First-principles data

Compound, Space group, Functional, Result
CdZn2Te2S, Cmc21, DFT-HSE06, "complexity factor of the holes in HSE06 1.0; hole mass in HSE06, in the lightest direction 0.38 mₑ; hole mass in HSE06, in the heaviest direction 1.54 mₑ; least vertical distance from the holes' band to the next, near its edge, in HSE06 0.10 eV; assured complexity factor of the holes in HSE06 1.0; assured density-of-states mass of the holes in HSE06 0.52 mₑ"
dilanthanum trisulfide (La₂S₃), "Pnma, no. 62", DFT-HSE06, "complexity factor of the holes in HSE06 1.2; hole mass in HSE06, in the lightest direction 0.70 mₑ; hole mass in HSE06, in the heaviest direction 1.48 mₑ; least vertical distance from the holes' band to the next, near its edge, in HSE06 0.10 eV; assured complexity factor of the holes in HSE06 1.2; assured density-of-states mass of the holes in HSE06 0.96 mₑ"
ordered Mg₀.₅Cd₀.₅GeP₂, "I4̄, no. 82", DFT-HSE06, "complexity factor of the holes in HSE06 1.0; hole mass in HSE06, in the lightest direction 0.38 mₑ; hole mass in HSE06, in the heaviest direction 0.58 mₑ; least vertical distance from the holes' band to the next, near its edge, in HSE06 0.11 eV; assured complexity factor of the holes in HSE06 1.0; assured density-of-states mass of the holes in HSE06 0.48 mₑ"
ordered Hg₀.₂₅Cd₀.₇₅Te, "P4̄3m, no. 215", DFT-HSE06, "complexity factor of the holes in HSE06 1.9; hole mass in HSE06, in the lightest direction 0.48 mₑ; hole mass in HSE06, in the heaviest direction 0.48 mₑ; least vertical distance from the holes' band to the next, near its edge, in HSE06 0.00 eV; assured complexity factor of the holes in HSE06 1.9; assured density-of-states mass of the holes in HSE06 0.74 mₑ"
HgZn4Se5, R3m, DFT-HSE06, "complexity factor of the holes in HSE06 1.8; hole mass in HSE06, in the lightest direction 0.37 mₑ; least vertical distance from the holes' band to the next, near its edge, in HSE06 0.22 eV; assured complexity factor of the holes in HSE06 1.8; assured density-of-states mass of the holes in HSE06 0.81 mₑ"
Zn2Ge2AsP3, C2, DFT-HSE06, "complexity factor of the holes in HSE06 1.1; hole mass in HSE06, in the lightest direction 0.37 mₑ; hole mass in HSE06, in the heaviest direction 0.45 mₑ; least vertical distance from the holes' band to the next, near its edge, in HSE06 0.05 eV; assured complexity factor of the holes in HSE06 1.1; assured density-of-states mass of the holes in HSE06 0.43 mₑ"
SbSiTe3, R-3, DFT-HSE06, "complexity factor of the holes in HSE06 1.2; hole mass in HSE06, in the lightest direction 0.33 mₑ; hole mass in HSE06, in the heaviest direction 0.79 mₑ; least vertical distance from the holes' band to the next, near its edge, in HSE06 0.94 eV; assured complexity factor of the holes in HSE06 1.2; assured density-of-states mass of the holes in HSE06 0.60 mₑ"
MgCdSn2P4, I-4, DFT-HSE06, "complexity factor of the holes in HSE06 1.2; hole mass in HSE06, in the lightest direction 0.53 mₑ; hole mass in HSE06, in the heaviest direction 0.62 mₑ; least vertical distance from the holes' band to the next, near its edge, in HSE06 0.01 eV; assured complexity factor of the holes in HSE06 1.2; assured density-of-states mass of the holes in HSE06 0.68 mₑ"
ordered CuIn₀.₅Al₀.₅TeSe, "C2, no. 5", DFT-HSE06, "complexity factor of the holes in HSE06 0.9; hole mass in HSE06, in the lightest direction 0.29 mₑ; hole mass in HSE06, in the heaviest direction 0.68 mₑ; least vertical distance from the holes' band to the next, near its edge, in HSE06 0.08 eV; assured complexity factor of the holes in HSE06 0.9; assured density-of-states mass of the holes in HSE06 0.40 mₑ"